Calculated properties

[r2SCAN] cubic Pb₃Ni₃O₁₁ (Pn3̄, #201): D_calc = 9.09 g/cc, cohesive energy = 4.07 eV per atom, DOS at E_F = 0.388 per eV per atom
[r2SCAN] orthorhombic CdAuS₂ (Cmmm, #65): volume = 20 Å³/atom
[r2SCAN] orthorhombic MgNb₄FeGa₁₈ (Cmmm, #65): net spin moment = 0.1 μ_B/atom
[r2SCAN+rVV10] (102) stannite Cu₂HgSiTe₄ surface: surface energy σ = 0.5 J/m²
[r2SCAN] SrZnGa2S5 (Cm): D_calc = 3.59 g/cc, decomposition energy (negative if stable) = 47 meV/atom, cohesive energy = 3.88 eV per atom
[r2SCAN] hexagonal HfTi₇MnB₁₈ (P6mm, #183): modulus of rigidity (G) = 253 GPa, elastic modulus = 570 GPa
[r2SCAN] TcCoSi2 (P21), no spin: formation energy per atom = -0.5 eV per atom
[r2SCAN+rVV10] Cs2Ag2ZnAs2 (C2/m): volume = 37 Å³/atom